CAM-B3LYP predicts that AlAs7Ga7Sb in R3m, no. 160 has a theoretical largest gap near EF of 3.184 eV and a theoretical highest occupied to lowest unoccupied eigenvalue gap of 3.184 eV.